At the r2SCAN+rVV10 level, strontium digermanide (space group No. 194) shows a shear modulus G of 36 GPa and a Young's modulus of 88 GPa.
According to r2SCAN+U, Mn2FeOsO6 (space group R3) has a shear modulus G of 65 GPa and a Young's modulus of 173 GPa.
According to r2SCAN, the ZrCo3(0001) surface (space group No. 166) has a workfunction of 3.19 eV.
At the r2SCAN level, Zr4V5Mo3 (space group No. 187) shows a shear modulus G of 28 GPa and a Young's modulus of 79 GPa.
According to r2SCAN+U, Sr3NiO4 (space group No. 47) has an E_form of -2.53 eV/atom.
According to r2SCAN, CsRbZnSn (space group No. 40) has a density of 3.98 g/cm³, a decomposition energy ΔE_d (compound minus competing phases) of 5 meV per atom and an E_coh of 1.77 eV/atom.
At the r2SCAN level, La3PdAlS7 (space group P63) shows a maximum local moment m_max of 0.64 μB, a J_s of 0.00 T and a magnetic energy difference ΔE = E_other − E_FM (lowest-energy other order) of -48 meV per magnetic atom.
According to r2SCAN, the SrCa2Fe2O5Cl2(001) surface (space group No. 139) has an E_surf of 0.11 J/m².
According to the learned potential PET-MAD, at its own relaxed structure and not DFT's, SrSnAs2 (space group No. 11) has an equilibrium volume predicted by a machine-learned interatomic potential of 27.58 Å3/atom, a MLFF-predicted E_form after MLFF relaxation of -0.546 eV/atom and a ML-potential decomposition energy (negative if stable, all structures relaxed with the same potential) of 202 meV per atom.
According to r2SCAN, Mg2NbN3 (space group No. 37) has a net spin moment of 0.00 μ_B/atom.
According to r2SCAN, TiMo2In (space group No. 139) has an atomic volume of 18.1 Å3/atom.
At the r2SCAN level, the manganese(II) orthosilicate(21-31) surface (space group No. 148) shows an ionisation energy of 5.01 eV.